Calculated properties

compound	symmetry	functional	remark	result
NaPdPS4	I4/mcm	r²SCAN	-	mean atoms-in-molecules (AIM) basin volume for Na 10.3 Å³; mean atoms-in-molecules (AIM) basin volume for Pd 22.1 Å³; mean atoms-in-molecules (AIM) basin volume for P 10.3 Å³; mean atoms-in-molecules (AIM) basin volume for S 29.3 Å³
intermetallic Sc7In	Fm-3m	r²SCAN	metallic, and in good metals electrons carry most of the heat	ratio of bulk modulus to shear modulus 1.70; longitudinal sound velocity 5.30 km/s; shear sound velocity 3.05 km/s; average speed of sound 3.38 km/s; Debye temperature TD 348 K; glass limit of κ_lat 0.76 W/mK
BaNi2V2O8 (barium nickel vanadate)	R-3	GW (G₀W₀@r2SCAN)	-	calculated smallest direct band-gap energy Eg,dir 3.66 eV; calculated band gap in the presence of spin-orbit coupling 3.65 eV; QP weight at the VBM 0.69; CBM quasiparticle weight Z 0.69
potassium manganese iodide (K2MnI4)	P21/m	r2SCAN+U+rVV10	-	average QTAIM charge of K 0.85 e; average QTAIM charge of Mn 1.15 e; average QTAIM charge of I -0.71 e
InAlSe3	P61	r2SCAN+rVV10	-	magnitude of the Al quadrupole coupling constant 3.40 MHz; highest nuclear quadrupole resonance frequency of aluminum 0.906 MHz
zirconium molybdenum boride (ZrMoB3)	Cmcm	r²SCAN	-	reflectivity at 450 nm 48 %; reflectivity at 550 nm 54 %; reflectivity at 633 nm 59 %; reflectivity at 650 nm 59 %
Pd16S7	I-43m	r²SCAN	-	bulk elastic modulus 143 GPa
La4SnBi2Te	I-4m2	r2SCAN+rVV10	metallic, and in good metals electrons carry most of the heat	ratio of bulk modulus to shear modulus 1.79; longitudinal sound velocity 3.62 km/s; shear sound velocity 2.05 km/s; average speed of sound 2.28 km/s; Debye temperature TD 206 K; glass limit of κ_lat 0.40 W/mK